## Zr6C5O (space group C2/m, #12), (010) face, 4.9 Å thick film
PBEsol results
work function: 3.49 eV

## Mg2ScGe (magnesium scandium germanide) (space group P4/mmm, #123), neutral Sc vacancy, 32 atoms/cell
PBEsol results
density of states within about 0.4 eV of the Fermi level: 0.342 states/eV per atom